| formula | functional | remark | computed Tauc gap [eV] | RI at 633 nm |
|---|---|---|---|---|
| melt-quenched amorphous (HfO2)0.75(Al2O3)0.219(Ta2O5)0.031 | r2SCAN with HSE06's shift | a learned potential made the glass | 5.311 | 1.993 |
| melt-quenched amorphous Al2O3–B2O3 (80 mol% Al2O3, 20 mol% B2O3) | r2SCAN with HSE06's shift | a learned potential made the glass | 5.916 | 1.650 |
| melt-quenched amorphous (HfO2)0.693(Al2O3)0.255(Nb2O5)0.052 | r2SCAN with HSE06's shift | a learned potential made the glass | 4.568 | 1.971 |
| melt-quenched amorphous Hf0.62Al0.38O0.91N0.6 | r2SCAN with HSE06's shift | a learned potential made the glass | 3.578 | 2.242 |